Simulation summary

* monoclinic Cu1 Na1 S5 Zr2 in #12: r2SCAN+rVV10 theoretical density 3.82 g/cm^3, energy relative to competing phases 20 meV atom⁻¹, cohesive energy per atom 5.15 eV per atom
* cubic Fe2 Rh1 V1 in #216: DFT-r2SCAN theoretical density 8.62 g/cm^3, energy relative to competing phases 95 meV atom⁻¹, cohesive energy per atom 5.00 eV per atom, DOS at EF 0.87 per eV per atom